Simulation summary

Formula	Space group	Method	Result
monoclinic Na₃Ba₂NpS₆	#12	r2SCAN+rVV10 shifted to the HSE06 gap	589 nm refractive index for polarization 40° off the c-axis 2.40; refractive index along the b axis at 589 nm 2.43; refractive index at 589 nm in a direction 19° from the a axis 2.53
orthorhombic CaCuO₂	#65	r2SCAN shifted to the HSE06 gap	n (E ∥ a, λ = 589 nm) 2.58; refractive index along the b axis at 589 nm 2.57; refractive index along the c axis at 589 nm 1.94
monoclinic Na₂In₂GeSe₆	#9	r2SCAN+rVV10 shifted to the HSE06 gap	refractive index along the b axis at 589 nm 2.45; refractive index at 589 nm in a direction 26° from the a axis 2.53; 589 nm refractive index for polarization 45° off the c-axis 2.55
monoclinic K₂Sn₃Cl₈	#12	r2SCAN+rVV10 shifted to the HSE06 gap	refractive index at 589 nm in a direction 7° from the a axis 1.99; refractive index along the b axis at 589 nm 2.01; RI at 589 nm (close to the ab-plane normal) 2.01